Computed values

According to r²SCAN+rVV10, a (001)-oriented ferroelectric PbZr0.5Ti0.5O3 film (P4mm) sandwiched between short-circuited nickel-terminated NiAl(001) electrodes (17 cation planes thick, ending in (Zr,Ti)O2, ordered alloy, CsCl-type NiAl strained to fit the film, abrupt single-domain model, at the interface that the polarization points away from) (remark: not checked against measurements) has a height of the first electrode layer above the film's outermost cations of 2.19 Å, a buckling of the first electrode layer of 0.00 Å, a Q_Bader/A of the electrode's nearer half of 2.40 e/nm², an average Bader charge per O atom in the film's outermost O layer of -1.22 e and a signed distance from the film's outermost cation plane to its outermost oxygen atom (outward positive) of 0.31 Å.

According to r²SCAN+rVV10, the reaction Ga(CH3)3(g) → Ga(CH3)2* + CH3* (dissociative adsorption; Ga(CH3)2 goes to the As atom and CH3 to the In atom) at two bonded surface atoms (bare In and bare As) on clean (110)-oriented GaAs surface (1.35 nm² supercell) (remark: not checked against measurements) has an energy of the product relative to the separated reactants of -1.16 eV.

According to transition-state theory on r²SCAN+rVV10, the reaction Si-O + HCl → Si-Cl + H-O of one molecule with one Si-O bond in amorphous SiOₓ with x = 1.75 (modelled as Si40O70) (at one 1.65 Å bond picked for a low transition state, with the attacked Si bonded to 3 O and 1 Si, and the leaving O to 2 Si at an angle of 135° to the bond) (remark: not checked against measurements; the glass is a bond-switching model; may be several orders of magnitude too high; rough, as the saddle's unstable mode wasn't resolved; no tunnelling or back reaction) has a common logarithm of the rate constant in s⁻¹ at T = 25 °C, given a molecule neighboring the bond of 1.2 and a common logarithm of the rate per bond in s⁻¹ at sorption equilibrium with 1 bar of gas at 25 °C of -1.1.

At the HSE06 on r²SCAN geometries level, an O atom (bonded to 1 In and 2 Ga; 3.63 Å from the defect) (the higher in coupling of 2 such) at an O vacancy (charge 0; the missing O was bonded to 3 Ga; nearest metals Ga at 1.4 Å, Ga at 1.6 Å, Ga at 2.8 Å, Ga at 3.2 Å and Ga at 3.4 Å) in amorphous In-Ga oxide (In:Ga = 1:5) (remark: such values missed their lab check; a learned potential made the glass) shows a ¹⁷O quadrupole coupling constant (C_Q) of 5.48 MHz.

At the PBEsol on HSE06 geometries level, Co(Sn) in rutile SnO2 (space group No. 136) (charge 0, spin 1/2, about D2h symmetry, nucleus: O with 1 Co at 1.93 Å and 2 Sn at 2.08 to 2.09 Å, 1.93 Å from the atom with the most spin, mean of 4 alike) shows a Fermi contact hyperfine coupling a_iso of ¹⁷O of -1.49 MHz, an A_dip(¹⁷O) (A∥ = A_iso + 2A_dip) of 4.58 MHz, a CQ(¹⁷O) of 7.52 MHz and a ∫(ρ↑ − ρ↓) dV over the atom's Voronoi cell of 0.020 electrons.

At the HSE06-D3(BJ)//r²SCAN+rVV10 level, the reaction Ga(C2H5)3(g) → Ga(C2H5)2* + C2H5* (dissociative adsorption; Ga(C2H5)2 goes to the Sb atom and C2H5 to the Al atom) at two bonded surface atoms (bare Al and bare Sb) on clean (110)-oriented AlSb surface (1.61 nm² supercell) (remark: r2SCAN+rVV10 missed its lab check on barriers) shows an activation energy with respect to the adsorbed reactant of 0.01 eV, a relative energy of the transition state (zero = separated reactants) of -1.45 eV, a backward reaction barrier of 0.53 eV and an overall barrier height, largest energy difference between any state and a later, higher one of 0.01 eV.

According to rev-vdW-DF2 on r²SCAN+rVV10 geometries, one triplet O2 molecule in amorphous phase of As2Se3 (at the bottleneck of one simulation cell, centered 1.57 Å from the nearest atom of the unperturbed glass, shortest guest–host contact O···As 2.91 Å) (remark: not checked against measurements; a learned potential made the glass; the search can miss sites where the gas takes an electron or reacts; one of the path's saddles is unconfirmed, so the barrier may be too low) has an Ea for permeation (highest transition state on the easiest route through the glass vs. the free gas) of 0.56 eV and an ETS − E_min for diffusion (TS: highest point of the easiest path through the glass, min: lowest-energy site) of 0.79 eV.

According to HSE06 on r²SCAN geometries, an O atom (bonded to 1 Ga and 2 Zn; 2.64 Å from the defect) at an O vacancy with one H 2.2 Å away (charge -1; as H on metal; the missing O was bonded to 3 Ga; the metals nearest to the vacant site are Ga at 1.6 Å, Ga at 1.6 Å, Ga at 2.5 Å, Ga at 3.2 Å and Ga at 3.3 Å) in amorphous indium gallium zinc oxide with an atomic ratio of In:Ga:Zn = 1:3:2 (remark: such values missed their lab check; a learned potential made the glass; metals trap two of the electrons, and in HSE06 such forms are almost never as stable as charge +1) has a ¹⁷O quadrupole coupling constant (C_Q) of 5.16 MHz.

At the DD-r²SCAN level, Mo(Ge) in tetragonal GeO2 (M_tot = 2 μ_B at q = 0, M_tot = 3 μ_B at q = -1) (remark: such barriers missed their lab check, and real ones can be far lower) shows a classical barrier to electron trapping by the defect in charge state 0, from configuration-coordinate curves of 0.00 eV and a Marcus barrier for electron capture in charge state 0 of 0.00 eV.

According to RPBE//rev-vdW-DF2, the reaction Rh(hfac)(CO)2* → Rh(hfac)(CO)* + CO* on Rh(211) precovered with 5.6 CH3 per nm² (1.78 nm² cell, hfac: hexafluoroacetylacetonate) (remark: the reactant is unbound in this method, so this means little) has an activation energy (Ea) relative to the adsorbed reactant state of 0.36 eV.

According to transition-state theory with Eckart tunneling on CCSD(T)//ωB97X-D3(BJ), the gas-phase formation of B(NH2)3 and HCl from BCl(NH2)2 and NH3 by protonolysis (remark: the same calculation in ωB97M-V missed its lab check on rates) has a log10 k at 100 °C (high-pressure limit, k in cm³ molecule⁻¹ s⁻¹) of -20.5, a log10 k at 200 °C (high-pressure limit, k in cm³ molecule⁻¹ s⁻¹) of -19.0, a log10 k at 300 °C (high-pressure limit, k in cm³ molecule⁻¹ s⁻¹) of -18.0 and a log10 k at 400 °C (high-pressure limit, k in cm³ molecule⁻¹ s⁻¹) of -17.3.

According to r²SCAN with HSE06 band edges, Re(Ga) in corundum-type Ga2O3 (at the chemical-potential limit giving the lowest formation energy, Δμ(Re) = 0 eV, Δμ(Ga) = -1.48 eV (elemental references)) (remark: not checked against measurements) has an E_f(q = +3, EF = E_VBM) of -6.01 eV, an E_f(q = +2, EF = E_VBM) of -4.20 eV, an E_f(q = +1, EF = E_VBM) of -1.91 eV and a midgap formation energy of 0.41 eV.

According to PBE0-D3(BJ)/SMD//B3LYP-D4 with no outer waters, the aqueous conversion of [Sr(C3H2O4)(H2O)7] (square antiprismatic, singlet, ligand bound by 1 carboxyl O) to [Sr(C3H2O4)(H2O)6] (capped trigonal prismatic, singlet, ligand bound by 1 carboxyl O) (balanced by liquid water; ligand, in any protonation state: malonate) (remark: not checked against measurements) has a standard Gibbs free energy change at 25 °C of 2.2 kJ mol⁻¹.

At the RPBE-D3//r²SCAN+rVV10 level, MoCl5 on bare La2O3(0001) in its hexagonal polymorph (adsorbed without dissociation, 0.83/nm²) (remark: not checked against measurements) shows an adsorption energy E_ads (negative = exothermic) of -2.83 eV.

According to rev-vdW-DF2, TiN(111) with a full layer of F in place of the next N layer, with adsorbed CO (adsorbed without dissociation, 1.08/nm²) (remark: an idealized termination; a bond of the surface opens) has a shortest interfacial C-Ti bond, adsorbate C to substrate Ti of 1.88 Å.

At the r²SCAN+rVV10 level, a ferroelectric Pca2_1 Hf0.5Zr0.5O2(111) film sandwiched between Ru(0001) electrodes under short-circuit conditions (6 cation planes thick, ordered alloy, hcp Ru strained to fit the film, abrupt single-domain model, polarization counted from cubic fluorite, with Mo in place of all the outermost cations and 1 O added for each outermost cation at its top interface, polarized away from the top interface) (remark: not checked against measurements) shows a polarization along the film normal for the mid-film structure at zero electric field, with respect to cubic fluorite of 25.9 μC/cm², a D at the film center of 24.7 μC/cm², an εzz at the film center (relative to bulk at the same in-plane lattice) of 0.4 % and a mean out-of-plane polar shift between the cation and anion sublattices in the bulk of 0.17 Å.

At the rev-vdW-DF2 level, the reaction CH2CH* → CH2* + CH* on Sc/Si-terminated ScSi(010) (axes c < a < b) (remark: this method missed its lab check) shows an activation energy (Ea) relative to the adsorbed reactant state of 1.62 eV.

According to r²SCAN, substitutional yttrium on an tantalum site in a-TaC (averaged over sites) (remark: not checked against measurements; a learned potential made the glass; some hops end in hardly any well; sites were chosen for an easy hop of the host's atom) has a jump barrier into an adjacent tantalum vacancy of 0.49 eV.

According to r²SCAN+rVV10, a top Co atom (originally bonded to 5 F) on CoF2 surface with (110) orientation (1.25 nm² supercell) has a q_Bader(Co) of 1.52 e and a shortest bond distance from the Co atom to the surface of 1.97 Å.

At the transition-state theory on HSE06-D3(BJ)//r²SCAN+rVV10 level, the reaction O-Ge(OEt)3* + NH3 → O-Ge(NH2)(OEt)2* + EtOH (co-reactant's ligand exchange; following O-H* + Ge(OEt)4 → O-Ge(OEt)3* + EtOH; the grafted Ge is bonded to one O of the surface) on hydroxylated α-cristobalite SiO2(101) (single silanols, 4.9 OH/nm²) (cell area 1.63 nm²) (remark: r2SCAN+rVV10 missed its lab check on barriers; a higher saddle may lie on the way; the products lie above the transition state) shows a log10 of the reaction rate per free site (s⁻¹) from the gas phase at 1 Torr and 100 °C of -1.3, a log10 of the reaction rate per free site (s⁻¹) from the gas phase at 1 Torr and 200 °C of -0.9, a log10 of the reaction rate per free site (s⁻¹) from the gas phase at 1 Torr and 300 °C of -0.6, a log10 of the reaction rate per free site (s⁻¹) from the gas phase at 1 Torr and 400 °C of -0.4, a log10 of the rate constant (s⁻¹) for reaction from the adsorbed state at 100 °C of 0.3 and a log10 of the rate constant (s⁻¹) for reaction from the adsorbed state at 200 °C of 2.6.

At the DLPNO-CCSD(T)/CBS//B3LYP-D4 plus ωB97M-V/SMD solvation level, the reaction in which H2O2 oxidizes the Si-Si bond of the silicon model cluster Si(SiH3)F2-SiH3 in water (no further explicit waters, etchant at 1 mol/L, one-step oxidation) (remark: this method missed its lab check) shows a Gibbs free energy of the reactant complex relative to the separated reactants at 25 °C of 26.3 kJ mol⁻¹ and a free energy of the product complex with respect to the isolated reactants at 25 °C of -544.0 kJ mol⁻¹.

According to r²SCAN ΔSCF on r²SCAN+rVV10 geometries, a surface Al atom (bonded to 3 N and F; 1.8 Å below the adsorbate-free surface's top heavy atom; one of 2 alike) beside intact adsorbed HBr on AlN(0001) with 3/4 ML of F (1 ML = one per top-layer Al atom) (surface coverage 1.00 nm⁻²) (remark: its lab check passed, but had no case like this; the slab has an unscreened polarization field; the slab's own field lowers the top's lines by roughly 0.55 eV against the substrate's; at best metastable, as a reacted form is lower; a bond of the surface opens) has an Al 2p3/2 BE shift from the substrate signal of 0.90 eV and an initial-state component of the Al 2p3/2 binding energy shift with respect to the substrate line of 0.61 eV.

According to r²SCAN-D4//ωB97X-D3(BJ), the gas-phase reaction Ru(cyclo[CHCHCHCHN])(EtCp) + Si(CH3)(OSiH3)3 → Ru(cyclo[CHCHCHCHN])(CH3) + Si(OSiH3)3(cyclo[C(CH2CH3)CHCHCHCH]) (second reactant: a molecular model of a methyl; surface modeled: a low-k organosilicate) (remark: not checked against measurements) has an enthalpy change at 298 K from the separated reactants to the singlet activated complex of step 2 of 2 of 279.5 kJ mol⁻¹.

At the r²SCAN with semicore states level, an O atom (bonded to 3 In and 1 Ga at 2.02 to 2.32 Å) in amorphous In-Ga oxide (In:Ga = 1:2) (defect-free, quenched sample 5) (remark: such values missed their lab check; a learned potential made the glass; the sign means little, as η is near 1) shows a ¹⁷O quadrupole coupling constant (C_Q) of 2.05 MHz.